Na8SrCaFe6P8O32 in P-1, No. 2
functional: r2SCAN+U
largest atomic magnetic moment: 3.48 μ_B
saturation magnetic polarisation J_s: 0.00 T
energy of the lowest non-ferromagnetic order relative to the ferromagnetic state: -2 meV per magnetic atom

NiCaC in P42/mmc, No. 131
functional: r2SCAN
largest atomic magnetic moment: 0.46 μ_B
saturation magnetic polarisation J_s: 0.00 T
energy of the lowest non-ferromagnetic order relative to the ferromagnetic state: -13 meV per magnetic atom

Ni4(AsO4)(PO4)F2 in P21/c
functional: r2SCAN+U
remark: the magnetic order is undecided
largest atomic magnetic moment: 1.73 μ_B
saturation magnetic polarisation J_s: 0.13 T
energy of the lowest non-ferromagnetic order relative to the ferromagnetic state: -7.9 meV per magnetic atom

MnGe3Te4 in R3m
functional: r2SCAN+rVV10
largest atomic magnetic moment: 4.44 μ_B
saturation magnetic polarisation J_s: 0.00 T
energy of the lowest non-ferromagnetic order relative to the ferromagnetic state: -49.6 meV per magnetic atom